In10Al2AsPSb10 (P1) | MS2 (remark: doubtful: it includes the strain energy of another functional's geometry) | In5AlPSb5–In5AlAsSb5 mixing energy (Cm endmembers as reference): -0.106 meV per atom